Calculated properties

| compound | system | theory | remark | Bader charge on the reacting Ti atom in the transition state [e] | Bader charge on the reacting Mo atom in the transition state [e] | Bader charge on the reacting Cl atom in the transition state [e] |
|---|---|---|---|---|---|---|
| bare TiN(100) | reaction MoCl5 → MoCl4* + Cl* at a full inhibitor layer of butyltrihydroxysilane (bound by Si(nBu)(OH)3 → SiC4H11O3* + ½ H2; 5.6 per nm²), less one molecule per cell,, 1.78 nm² cell | r²SCAN+rVV10 | an unconfirmed saddle | 1.90 | 1.79 | -0.72 |